Computed values

r²SCAN gives D022-GaMn3 a net magnetic moment μ of 0.50 μ_B/atom. Experimentally, it has a saturation moment per atom of 0.1 μB (D0_22).
rev-vdW-DF2 gives ordered Hg0.2Zn0.8S in I-4m2, tetragonal a calculated energy gap of 1.06 eV.
LDA+U predicts that AgCuGa2O4 in P-6m2 has an average volume per atom of 11.0 Å³ per atom.
r²SCAN+D3(BJ) gives TiZrHfTe5S in P1, triclinic an average DOS within approximately ±0.4 eV of the Fermi level of 0.350 states/eV per atom, a highest Γ-point phonon frequency of the simulation cell of 289.4 cm^-1 and a formation energy referenced to the P312 phases of HfZrTiS6 and HfZrTiTe6 of 10.84 meV per atom.